Calculated properties

Bi on Cd's site in Mg3CdTe4 [P-43m] (an ordered alloy, with the pure elements as reservoirs) was studied in rev-vdW-DF2 with HSE06 band edges (remark: not checked against measurements), where its formation energy with Fermi level in mid gap equals 1.41 eV and its most stable charge with Fermi level in mid gap equals 1 e.
Within r²SCAN+rVV10 with HSE06 band edges, the B$_{\mathrm{Bi}}$ defect in rhombohedral Bi$_2$Se$_3$ [R$\bar{3}$m] (μ$_i$ = μ$_i$(pure element) for every species) (remark: not checked against measurements) is found to have a formation energy with Fermi level in mid gap of 1.64 eV and a most stable charge with Fermi level in mid gap of 0.00 e.
Within HSE06, Zr on Sb's site in orthorhombic Sb2Se3 [Pnma] (on the 4c site with 5 Se neighbours at a mean 2.84 Å, with the pure elements as reservoirs) (remark: a hybrid suits this metal reservoir poorly; not checked against measurements) is found to have a formation energy with Fermi level in mid gap of -3.18 eV, a most stable charge with Fermi level in mid gap of 1 e, a formation energy with Fermi level at valence band top (charge +1) of -3.90 eV and a formation energy with Fermi level at valence band top (charge -1) of -1.59 eV.
Within HSE06, the Ti$_{\mathrm{Ga}}$ defect in luzonite Ga$_3$AlAs$_4$ [P$\bar{4}$3m] (ordered alloy, elemental reference states for all atomic chemical potentials) (remark: a hybrid suits this metal reservoir poorly; not checked against measurements) is found to have a formation energy with Fermi level in mid gap of 0.28 eV, a most stable charge with Fermi level in mid gap of 0.00 e, a formation energy with Fermi level at valence band top (charge +1) of -0.07 eV, a formation energy with Fermi level at valence band top (charge 0) of 0.28 eV and a formation energy with Fermi level at valence band top (charge -1) of 1.60 eV.
B on O's site in B-Ta2O5 [C2/c] (on the 8f site with 2 Ta neighbours at a mean 1.92 Å, with the pure elements as reservoirs) was studied in rev-vdW-DF2 with HSE06 band edges (remark: an unsure finite-size correction; not checked against measurements), where its formation energy with Fermi level in mid gap equals 0.74 eV and its most stable charge with Fermi level in mid gap equals 5 e.